compound	space group	case	functional	remark	result
LaNbO4	C2/c	temperature: 600	Boltzmann equation in PET-MAD, on a structure that the potential relaxed and DFT didn't	-	mean lattice thermal conductivity at 600 K by the Boltzmann equation in a learned potential 1.89 W/(m K); lattice thermal conductivity in its best direction at 600 K by the Boltzmann equation in a learned potential 2.20 W/(m K); lattice thermal conductivity in its worst direction at 600 K by the Boltzmann equation in a learned potential 1.51 W/(m K); ratio of the best direction's lattice thermal conductivity to the worst's at 600 K by the Boltzmann equation in a learned potential 1.46; mean lattice thermal conductivity with one isotope of each element at 600 K by the Boltzmann equation in a learned potential 1.89 W/(m K); mean width of the phonons, as a share of their frequency, at 600 K by the Boltzmann equation in a learned potential 6.94 %
LaVO4	P21/c	temperature: 600	Boltzmann equation in PET-MAD, on a structure that the potential relaxed and DFT didn't	-	mean lattice thermal conductivity at 600 K by the Boltzmann equation in a learned potential 1.35 W/(m K); lattice thermal conductivity in its best direction at 600 K by the Boltzmann equation in a learned potential 1.51 W/(m K); lattice thermal conductivity in its worst direction at 600 K by the Boltzmann equation in a learned potential 1.22 W/(m K); ratio of the best direction's lattice thermal conductivity to the worst's at 600 K by the Boltzmann equation in a learned potential 1.24; mean lattice thermal conductivity with one isotope of each element at 600 K by the Boltzmann equation in a learned potential 1.35 W/(m K); mean width of the phonons, as a share of their frequency, at 600 K by the Boltzmann equation in a learned potential 6.65 %
Ca3Cr2O12Si3	Ia-3d, no. 230	temperature: 600	Boltzmann equation in PET-OMat, on a structure that the potential relaxed and DFT didn't	without scattering by spins	mean lattice thermal conductivity at 600 K by the Boltzmann equation in a learned potential 4.17 W/(m K); lattice thermal conductivity in its best direction at 600 K by the Boltzmann equation in a learned potential 4.17 W/(m K); lattice thermal conductivity in its worst direction at 600 K by the Boltzmann equation in a learned potential 4.17 W/(m K); ratio of the best direction's lattice thermal conductivity to the worst's at 600 K by the Boltzmann equation in a learned potential 1.00; mean lattice thermal conductivity with one isotope of each element at 600 K by the Boltzmann equation in a learned potential 4.18 W/(m K); lattice thermal conductivity along a at 600 K by the Boltzmann equation in a learned potential 4.17 W/(m K)
BaCr2O7Si2	Pnma, no. 62	temperature: 600	Boltzmann equation in PET-OMat, on a structure that the potential relaxed and DFT didn't	-	mean lattice thermal conductivity at 600 K by the Boltzmann equation in a learned potential 1.38 W/(m K); lattice thermal conductivity in its best direction at 600 K by the Boltzmann equation in a learned potential 1.77 W/(m K); lattice thermal conductivity in its worst direction at 600 K by the Boltzmann equation in a learned potential 0.96 W/(m K); ratio of the best direction's lattice thermal conductivity to the worst's at 600 K by the Boltzmann equation in a learned potential 1.83; mean lattice thermal conductivity with one isotope of each element at 600 K by the Boltzmann equation in a learned potential 1.39 W/(m K); mean width of the phonons, as a share of their frequency, at 600 K by the Boltzmann equation in a learned potential 4.40 %
O2Si	I-42d, no. 122	temperature: 600	Boltzmann equation in PET-MAD, on a structure that the potential relaxed and DFT didn't	-	mean lattice thermal conductivity at 600 K by the Boltzmann equation in a learned potential 6.18 W/(m K); lattice thermal conductivity in its best direction at 600 K by the Boltzmann equation in a learned potential 6.49 W/(m K); lattice thermal conductivity in its worst direction at 600 K by the Boltzmann equation in a learned potential 5.57 W/(m K); ratio of the best direction's lattice thermal conductivity to the worst's at 600 K by the Boltzmann equation in a learned potential 1.16; mean lattice thermal conductivity with one isotope of each element at 600 K by the Boltzmann equation in a learned potential 6.19 W/(m K); mean width of the phonons, as a share of their frequency, at 600 K by the Boltzmann equation in a learned potential 4.60 %